Calculated properties

Q: What does scalar-relativistic CCSD(T) give for the cobalt–rhodium neutral-atom pair in isolation (collision: head-on, energy: CM frame, electronic state: lowest found) (remark: not checked against measurements; a point of its curve is missing; less sure, as one determinant describes the pair poorly)?
A: The distance of closest approach (at 10 eV) is 1.446 Å.

Q: What does scalar-relativistic r2SCAN give for the hafnium–mercury neutral-atom pair in isolation (collision: head-on, energy: CM frame, electronic state: lowest found) (remark: not checked against measurements)?
A: The distance of closest approach (at 1000 eV) is 0.772 Å and the distance of closest approach (at 3000 eV) is 0.585 Å.

Q: What does scalar-relativistic CCSD(T) give for the iron–germanium neutral-atom pair in isolation (collision: head-on, energy: CM frame, electronic state: lowest found) (remark: not checked against measurements; less sure, as one determinant describes the pair poorly)?
A: The distance of closest approach (at 1 eV) is 1.756 Å, the distance of closest approach (at 3 eV) is 1.657 Å, the distance of closest approach (at 10 eV) is 1.467 Å and the distance of closest approach (at 30 eV) is 1.248 Å.